Computed values

[optB88-vdW//rev-vdW-DF2] reaction Al(C2H5)(acac)* → Al(acac)* + C2H5* on Al/Sc-terminated Al3Sc(111), acac: acetylacetonate (remark: the same calculation in rev-vdW-DF2 missed its lab check): transition-state energy relative to the adsorbed reactant = 1.06 eV
[rev-vdW-DF2] SiHOH* dissociation into OH* and SiH* on Mo(321) (remark: this method missed its lab check; further bonds break past the saddle): transition-state energy relative to the adsorbed reactant = 0.21 eV
[rev-vdW-DF2] the reaction CNH* → CN* + H* on Ni(111) (remark: this method missed its lab check): transition-state energy relative to the adsorbed reactant = 1.05 eV
[optB88-vdW//rev-vdW-DF2] the reaction SiI3CH2CHCH2* → CH2CHCH2* + SiI3* on Si-terminated MnP-type RhSi(011) (axes b < a < c) (remark: the same calculation in rev-vdW-DF2 missed its lab check; a reactant or product has no intact minimum): transition-state energy relative to the adsorbed reactant = 0.91 eV, ETS − E(gas-phase reactant) = -0.68 eV
[RPBE//rev-vdW-DF2] the reaction H2* → 2 H* on Mo/N-terminated β-Mo2N(001): transition-state energy relative to the adsorbed reactant = 0.17 eV, ETS − E(gas-phase reactant) = -0.16 eV
[rev-vdW-DF2] reaction dmbd* → CH3C(CH2)C(CH2)CH2* + H* on Ru(10-15), dmbd: 2,3-dimethylbutadiene (remark: this method missed its lab check): transition-state energy relative to the adsorbed reactant = 0.55 eV, ETS − E(gas-phase reactant) = -2.62 eV
[r²SCAN+rVV10//rev-vdW-DF2] the reaction SiC* → C* + Si* on Al/Ir-terminated IrAl(110) (remark: the same calculation in rev-vdW-DF2 missed its lab check): transition-state energy relative to the adsorbed reactant = 0.49 eV
[rev-vdW-DF2] the reaction CHCC* → CH* + C2* on Si-terminated CoSi2(111) (remark: this method missed its lab check): transition-state energy relative to the adsorbed reactant = 1.37 eV
[rev-vdW-DF2] dissociation step *SiClCH2CHCH2 → *CH2CHCH2 + *SiCl on the (111) facet of NiSi terminated by both Ni and Si (remark: this method missed its lab check; the surface itself rearranges): transition-state energy relative to the adsorbed reactant = 0.98 eV
[optB88-vdW//rev-vdW-DF2] cyclo[C(CHCH)CCHCHCH]* → cyclo[C(CCH)CCHCHCH]* + H* on Rh(211) (remark: the same calculation in rev-vdW-DF2 missed its lab check): transition-state energy relative to the adsorbed reactant = 0.56 eV
[rev-vdW-DF2] reaction Si2H6* → 2 SiH3* on Si-terminated hexagonal MoSi2(10-11) (remark: this method missed its lab check; the saddle is mainly another motion than the bond's breaking): transition-state energy relative to the adsorbed reactant = 0.82 eV, ETS − E(gas-phase reactant) = 0.43 eV
[optB88-vdW//rev-vdW-DF2] splitting of chemisorbed CH2CHCH into adsorbed CHCHCH and a hydrogen adatom on Al-terminated θ-CuAl2(001) (remark: the same calculation in rev-vdW-DF2 missed its lab check): transition-state energy relative to the adsorbed reactant = 1.02 eV
[RPBE//rev-vdW-DF2] the reaction Ir(CH3C(O)CC(CH3)O)(CO)2* → Ir(CO)2* + CH3C(O)CC(CH3)O* on Ir(211): transition-state energy relative to the adsorbed reactant = 0.31 eV
[rev-vdW-DF2] the reaction SiBrI3* → SiBrI2* + I* on Si-terminated tetragonal WSi2(112) (remark: this method missed its lab check; an adsorbate has partly split): transition-state energy relative to the adsorbed reactant = 0.04 eV
[rev-vdW-DF2] the reaction SiCl2I* → SiClI* + Cl* on Si-terminated HfSi(210) (axes b < c < a) (remark: this method missed its lab check): transition-state energy relative to the adsorbed reactant = 0.11 eV
[optB88-vdW//rev-vdW-DF2] the reaction Rh(C2H5)F3* → RhF3* + C2H5* on Al/Rh-terminated RhAl(110) (remark: the same calculation in rev-vdW-DF2 missed its lab check; the top lies below the separated reactants or products): transition-state energy relative to the adsorbed reactant = 1.25 eV